Calculations on Ti₂Bi (100) (I4/mmm) (thickness t = 4.1 Å) with r²SCAN+SOC (remark: doubtful: the cells may differ in a second way, such as a distortion that only some of them made, so their differences needn't come from the stated change) yield a work function of 3.84 eV.
With DFT (LDA), we obtain for the (11-20) surface of YNi4GaAl2 (R-3m) (8.0 Å film) a work function of 4.47 eV.
With DFT-HSE06, we obtain for the (110) surface of Sc2AgGa (P4/mmm) (7.0 Å film) a work function of 3.71 eV.
With HSEsol, we obtain for Fe₅Co₃PtNi (110) (P4mm) (thickness t = 7.7 Å) a work function of 4.76 eV.
Calculations on UWC₂ (001) (Pnma) (thickness t = 5.5 Å) with DFT-HSE06 yield a work function of 5.03 eV.
With DFT-PBEsol, we obtain for a (100)-oriented film of La₂SnSe₅ (with a thickness of about 12 Å, orientation given in the ordered crystal's own axes) (remark: doubtful) a work function of 5.25 eV.
Calculations on NbCoSi (001) (P4/nmm) (thickness t = 6.2 Å) with vdW-DF-cx yield a work function of 3.68 eV.
With vdW-DF-cx, we obtain for a (0001)-oriented film of TaNi₃ (thickness of about 13 Å, with substitution of the outermost Ni by Cu) a work function of 4.57 eV.